Formula	Space group	System	Theory	Remark	Result
B2 ScIr	-	structure optimized with r2SCAN	GGA-PBEsol	-	ρ₀λ product (constant mean free path approximation) 25.5 ×10⁻¹⁶ Ω m²
Sc5Rh2In4	Pbam	at the r2SCAN equilibrium geometry, lattice constants ordered c < a < b	LAK	-	ρλ along the a axis at constant λ 31.0 ×10⁻¹⁶ Ω m²; (ρ₀λ)_b, constant mean free path 33.4 ×10⁻¹⁶ Ω m²; resistivity–mean free path product for transport along c, constant-λ approximation 14.1 ×10⁻¹⁶ Ω m²; ρ·λ (constant-MFP model, with ρ taken as 3/Tr σ) 22.6 ×10⁻¹⁶ Ω m²
LuNi2Ge2	I4/mmm	structure optimized with r2SCAN	r²SCAN	-	ρλ along the a axis at constant λ 12.2 ×10⁻¹⁶ Ω m²; resistivity–mean free path product for transport along c, constant-λ approximation 8.55 ×10⁻¹⁶ Ω m²; ρ·λ (constant-MFP model, with ρ taken as 3/Tr σ) 10.7 ×10⁻¹⁶ Ω m²
C15 LuIr2	-	structure optimized with r2SCAN	LAK	-	ρ₀λ product (constant mean free path approximation) 21.5 ×10⁻¹⁶ Ω m²
Hf3Ir5B2	P4/mbm	structure optimized with r2SCAN	r²SCAN	-	ρλ along the a axis at constant λ 304 ×10⁻¹⁶ Ω m²; resistivity–mean free path product for transport along c, constant-λ approximation 5.56 ×10⁻¹⁶ Ω m²; ρ·λ (constant-MFP model, with ρ taken as 3/Tr σ) 16.1 ×10⁻¹⁶ Ω m²
Au3Cd	Pm-3m	-	RPBE	not checked against measurements	ρ₀λ product (constant mean free path approximation) 9.09 ×10⁻¹⁶ Ω m²
Hg	Im-3m	r2SCAN structure	LAK	the lattice has imaginary phonons at 295 K in one or more functionals	ρ₀λ product (constant mean free path approximation) 28.0 ×10⁻¹⁶ Ω m²
YRhGe	Pnma	r2SCAN structure, axes b < a < c	r²SCAN	-	ρλ along the a axis at constant λ 29.6 ×10⁻¹⁶ Ω m²; (ρ₀λ)_b, constant mean free path 16.8 ×10⁻¹⁶ Ω m²; resistivity–mean free path product for transport along c, constant-λ approximation 26.4 ×10⁻¹⁶ Ω m²; ρ·λ (constant-MFP model, with ρ taken as 3/Tr σ) 22.9 ×10⁻¹⁶ Ω m²